Calculated properties

amorphous In-Zn oxide (In:Zn = 1:3), In atom (neighbours O at 2.08, 2.08, 2.09 and 2.09 Å; nearest metal Zn at 3.08 Å; 4.33 Å from the defect) at an O vacancy (charge +1; the missing O was bonded to 1 In and 3 Zn; nearest metals In at 1.9 Å, Zn at 2.0 Å, Zn at 2.1 Å, Zn at 2.3 Å and Zn at 3.4 Å) by r2SCAN (remark: a learned potential made the glass; it may ionize in a larger cell; this form is never the stable one in HSE06) -> s-projected atomic spin population (PAW sphere) 0.004 electrons, p contribution to the atom's net spin in its projector augmented-wave (PAW) sphere 0.001 electrons, d-projected spin population within the atomic PAW sphere 0.000 electrons
originally adsorbate-free amorphous InGaZnO4 following oxygen-to-fluorine exchange (0.9 O removed per nm², 2 F added per O removed), 1.16 nm² cell by r2SCAN+rVV10 (remark: one patch of a glass that a learned potential made) -> mean Bader charge (added F bonded to 1 Ga, 1 In and 1 Zn, with at least one of those over 0.6 Å above it) -0.79 e, mean F-In bond length (added F bonded to 1 Ga, 1 In and 1 Zn, with at least one of those over 0.6 Å above it) 2.164 Å, mean F-Zn bond length (added F bonded to 1 Ga, 1 In and 1 Zn, with at least one of those over 0.6 Å above it) 2.025 Å, mean F-Ga bond length (added F bonded to 1 Ga, 1 In and 1 Zn, with at least one of those over 0.6 Å above it) 2.226 Å
gas-phase silylation Rh(EtCp)(CO)2 + SiH4 → Rh(SiH3)(CO)2 + EtCpH, EtCpH: 1-ethylcyclopentadiene by transition-state theory with Eckart tunneling on PBE0-D3(BJ)//ωB97X-D3(BJ) (remark: not checked against measurements; part of the path wasn't followed, so the barrier may be higher) -> log₁₀[k∞(100 °C)/(cm³ molec⁻¹ s⁻¹)] -30.2, log₁₀[k∞(200 °C)/(cm³ molec⁻¹ s⁻¹)] -26.5, log₁₀[k∞(300 °C)/(cm³ molec⁻¹ s⁻¹)] -24.1, log₁₀[k∞(400 °C)/(cm³ molec⁻¹ s⁻¹)] -22.4
(001)-oriented rock-salt MgO/BeO superlattice, 4 and 2 cation planes in turn, stress-free, space group Pmn21 by HSE06 on r2SCAN+rVV10 geometries (remark: not checked against measurements; the rock-salt cell is probably only metastable) -> computed energy gap 6.36 eV